Q: What does r²SCAN+rVV10 give for the reaction La-O + H2O → La-OH + H-O of one molecule with one La-O bond in amorphous La₂Hf₂O₇ network (at one 2.5 Å bond picked for a low product, with the attacked La bonded to 7 O, and the leaving O to 2 Hf and 1 La at angles of 105° and 108° to the bond, with the molecule beside it, before it reacts) (remark: a learned potential made the glass; other bonds change too)?
A: The La(attacked)–O(leaving) distance is 2.74 Å, the distance from the molecule-derived O to the attacked La site is 2.49 Å, the separation of the migrating hydrogen from the molecule-derived oxygen is 1.01 Å and the leaving O–transferred H separation is 2.23 Å.

Task: estimate the r²SCAN+rVV10 result for the reaction La-O + HBr → La-Br + H-O of one molecule with one La-O bond in amorphous LaAlO₃ network (at one 2.43 Å bond picked as typical, with the attacked La bonded to 8 O, and the leaving O to 4 La at angles of 103°, 105° and 110° to the bond, in the product) (remark: a learned potential made the glass; other bonds change too; the molecule falls apart with no barrier; the attacked bond doesn't fully break).
Answer: La(attacked)–O(leaving) distance 2.61 Å, distance from the molecule-derived Br to the attacked La site 2.90 Å, separation of the migrating hydrogen from the molecule-derived bromine 2.66 Å and leaving O–transferred H separation 1.00 Å

Task: estimate the r²SCAN+rVV10 result for the reaction La-O + CH3OH → La-OCH3 + H-O of one molecule with one La-O bond in amorphous La₂Si₂O₇ network (at one 2.64 Å bond picked as typical, with the attacked La bonded to 8 O, and the leaving O to 1 Si and 3 La at angles of 94°, 98° and 113° to the bond, in the product) (remark: a learned potential made the glass; other bonds change too).
Answer: La(attacked)–O(leaving) distance 3.79 Å, distance from the molecule-derived O to the attacked La site 2.49 Å, separation of the migrating hydrogen from the molecule-derived oxygen 3.40 Å and leaving O–transferred H separation 0.98 Å